Calculations on rhombohedral Na4Sc3CrTe8 (R-3m, no. 166) with r2SCAN+rVV10 yield an average partial charge on sodium by Bader partitioning of 0.85 e, an average partial charge on scandium by Bader partitioning of 1.71 e, an average partial charge on chromium by Bader partitioning of 1.10 e and an average partial charge on tellurium by Bader partitioning of -1.20 e.
With r2SCAN+rVV10, we obtain for TaV3Te8 (P-6m2) a Te 5p PDOS per atom integrated over occupied states of 4.3 and a barycentre of the filled part of the Te 5p band referenced to the Fermi energy of -2.88 eV.
With r²SCAN, we obtain for monoclinic Sr2Ni2Zn (C2/c, no. 15) a 450 nm reflectance of 47 %, a 550 nm reflectance of 53 %, a 633 nm reflectance of 57 % and a 650 nm reflectance of 57 %.
Calculations on rhombohedral AgBi2TeS3 (R-3m, no. 166) with r2SCAN+rVV10 yield a distance between the nearest silver and sulfur atoms of 2.47 Å, a distance between the nearest bismuth and sulfur atoms of 2.78 Å and a distance between the nearest silver and tellurium atoms of 2.90 Å.
With r²SCAN, we obtain for MgTiIr2 (P4/mmm) a ⟨V_Bader⟩(Mg) of 4.9 Å^3, a ⟨V_Bader⟩(Ti) of 8.4 Å^3 and a ⟨V_Bader⟩(Ir) of 22.9 Å^3.
Calculations on trigonal Rb3LiMn2Cl9 (P-3m1, no. 164) with r2SCAN+U+rVV10 yield a local magnetic moment on Mn of 4.18 μ_B.
Calculations on cubic Y2Zr2O7 (Fd-3m, no. 227) with r2SCAN shifted to the HSE06 gap yield a static refractive index n(0) of 2.01, an ε_inf of 4.05, a RI at 589 nm of 2.05, a constringence of 40, a direct absorption edge (α = 1 μm⁻¹) of 5.20 eV and a computed E_onset − Eg of 0.78 eV.
With HSE06, we obtain for monoclinic Tl2US2Br4 (C2/m, no. 12) a computed bandgap of 2.46 eV.
With HSE06, we obtain for monoclinic MnOF (Pm, no. 6) a maximum absolute site-projected moment within Mn spheres of 3.60 μ_B and a maximum absolute site-projected moment within O spheres of 0.18 μ_B.
Calculations on monoclinic TbCl2F (C2/c, no. 15) with r²SCAN yield an E(VB) − E(VB−1) of 0.04 eV.
Calculations on monoclinic PaMo2O8 (Cm, no. 8) with r²SCAN yield an energy above the convex hull of 92 meV/atom, a cohesive energy of 6.24 eV atom⁻¹, a crystallographic density Dx of 4.82 g/cm^3 and a spin-orbit-corrected formation energy per atom of -2.583 eV atom⁻¹.
With r2SCAN+rVV10, we obtain for orthorhombic HgSb2 (Cmcm, no. 63) a real relative permittivity (n² − k²) at 633 nm of -5.7 and an ε2 at 633 nm of 35.